First-principles data

| compound | symmetry | theory | remark | result |
|---|---|---|---|---|
| Ir$_2$Ga$_2$Si | Pbcn, #60 | r2SCAN, harmonic | - | r2SCAN wavenumber of the lowest Γ-point optical phonon (negative when imaginary) 47 cm-1; highest q = 0 phonon frequency from the analytic part of the r2SCAN dynamical matrix 464 cm-1; DFT (r2SCAN) frequency of the lowest-lying period-doubling lattice mode (imaginary taken as negative) 35 cm-1; largest-magnitude imaginary frequency in the r2SCAN phonon spectrum (shown as negative, 0 if none) 0 cm-1; max. phonon freq. (r2SCAN) 464 cm-1; ⟨ω$_{ph}$⟩ (r2SCAN) 188 cm-1 |
| Sn$_3$Ge$_{20}$ | Pm$\bar{3}$n, #223 | r2SCAN+rVV10 | - | shear elastic modulus 38 GPa; E 95 GPa |
| Ta$_{11}$Ru$_6$Hg$_2$(001) | I4/mmm, #139 | r2SCAN meta-GGA | on (001), next to Hg and Ru, at a higher saddle than the lowest, with the bond at 1.45 Å | E$_{TS}$ for O$_2$ dissociation in r2SCAN 0.13 eV |
| Co$_{15}$Ge$_2$Si$_3$ | I4/mmm, #139 | r2SCAN meta-GGA | - | maximum local magnetic moment 1.96 μB; magnetic polarization J 1.15 T; Fermi-level spin polarization magnitude 44 %; lowest energy among non-FM spin configurations, referenced to FM 59 meV per magnetic atom |
| HgVO$_3$ | P$\bar{1}$, #2 | r2SCAN+rVV10 | - | formation energy per atom -1.91 eV/atom |
| Hf$_2$N$_2$Po | I4/mmm, #139 | r2SCAN meta-GGA | - | shear elastic modulus 43 GPa; E 113 GPa |
| Ga2S3 | P-3c1 | r2SCAN+rVV10 | - | shear elastic modulus 14 GPa; E 35 GPa |
| IrSiTe(001) | Pbca, #61 | r2SCAN meta-GGA | - | IP 5.48 eV |